Calculated properties

BaSr3Pb4Bi4S2 (Amm2) by SevenNet-l3i5 (machine-learned potential) → formation energy -0.56 eV per atom
W4Ru3Ir intermetallic (Fmm2) by SCAN (remark: doubtful: it includes the strain energy of another functional's geometry) → formation energy -0.01 eV per atom
Mo2FePt9 intermetallic (P4/mmm) by BEEF-vdW → formation energy -0.16 eV per atom
SrBi2S4 (strontium bismuth sulfide) (R3m), R3m order with 10% unlike pairs by rev-vdW-DF2 → formation energy -0.89 eV per atom
LiAuCl2 (lithium gold chloride) (R-3m) by GGA-PBEsol → formation energy -1.02 eV per atom
BiNbO4 (bismuth orthoniobate) (P2/c) by revTPSS (remark: doubtful: it includes the strain energy of another functional's geometry) → formation energy -2.01 eV per atom
Ag2InCl5 (Cmcm) by SevenNet-0 (machine-learned potential) → formation energy -0.83 eV per atom
ZrCoSi3 (zirconium cobalt silicide) (Cmmm) by r2SCAN meta-GGA → formation energy -0.63 eV per atom
Cs2PdS2 (cesium palladium sulfide) (Cmc2_1) by r2SCAN meta-GGA → formation energy -1.04 eV per atom
Nb2W4Mo3 intermetallic (P-3m1) by HSE06 hybrid DFT (remark: doubtful: it includes the strain energy of another functional's geometry) → formation energy -0.05 eV per atom
Ba2NiP2 (barium nickel phosphide) (I4/mmm) by optB88-vdW (remark: doubtful: it includes the strain energy of another functional's geometry) → formation energy -0.76 eV per atom
SnHf2S5Te (P3m1) by r2SCAN+D3(BJ) → formation energy -1.04 eV per atom
BiAs3Te6 (P2_1/m) by optPBE-vdW (remark: doubtful: it includes the strain energy of another functional's geometry) → formation energy -0.02 eV per atom
RhCuAl4 intermetallic (C2/m) by DFT-LDA → formation energy -0.43 eV per atom
ZnHg4Se2Te3 (Cm) by mBEEF (remark: doubtful: it includes the strain energy of another functional's geometry) → formation energy -0.30 eV per atom
Al5NP2As2 (R3m) by PET-OMAD-S (machine-learned potential) → formation energy -0.47 eV per atom
YNi2Zn intermetallic (Pmma) by PET-OMat-S (machine-learned potential) → formation energy -0.44 eV per atom
Co3Pt (P-6m2) by r2SCAN meta-GGA (remark: doubtful: it includes the strain energy of another functional's geometry) → formation energy 0.00 eV per atom
ZrSn3S5Te3 (P3m1) by rev-vdW-DF2 → formation energy -0.56 eV per atom
K4CuCl5 (R3m) by HSE06 hybrid DFT → formation energy -1.62 eV per atom
Al4B2N4AsP (Cm) by HSE06 hybrid DFT (remark: doubtful: it includes the strain energy of another functional's geometry) → formation energy -0.85 eV per atom
Nb2CSTe (P3m1) by RPA@r2SCAN → formation energy -0.85 eV per atom
LiCrS2 (P-3m1) by PET-OMat-S (machine-learned potential) (remark: not the ground state) → formation energy -1.02 eV per atom
BaLaSn2O6 (barium lanthanum tin oxide) (P4/mmm) by r2SCAN meta-GGA → formation energy -2.46 eV per atom